DFT results

Si: the Si(001) surface with 1 As, 2 B and 2 H added, structure c4f0a3; PBEsol; relative energy (starting structure = 0): -1.00 eV
SiO2: α-quartz with 1 N added and 2 O removed, in charge state +1, structure 5b38a3; PBEsol; relative energy (starting structure = 0): 0.62 eV
SiC: 4H-SiC with 3 C and 1 H added, and 1 Si removed, in charge state +1, structure 8e99a0; PBEsol; relative energy (starting structure = 0): -10.14 eV
Al2O3: the α-Al2O3(0001) surface with 1 F, 1 O and 1 H added, structure 602005; PBEsol; relative energy (starting structure = 0): -1.13 eV
HfO2: monoclinic HfO2 with 2 Ta added, and 2 Hf and 1 O removed, in charge state +2, structure 4d1f4c; PBEsol; relative energy (starting structure = 0): -0.44 eV
GaN: GaN with 1 O added, and 1 Ga and 1 N removed, in charge state −1, structure 6738b8; r2SCAN; relative energy (starting structure = 0): -1.18 eV
AlN: AlN with 1 C, 1 Si and 2 H added, and 1 Al and 1 N removed, structure d2905c; PBEsol; relative energy (starting structure = 0): -1.06 eV
TiN: the TiN(001) surface with 1 O, 1 Si, 2 Ti and 2 H added, and 1 N removed, structure 65dc63; PBEsol; relative energy (starting structure = 0): 0.54 eV
ZrO2: monoclinic ZrO2 with 1 C and 2 Si added, and 2 Zr removed, structure 2dfa61; PBEsol; relative energy (starting structure = 0): -0.24 eV
InSe: monolayer InSe with 1 Au and 2 O added, and 1 Se removed, structure 44cd9b; PBEsol; relative energy (starting structure = 0): -3.01 eV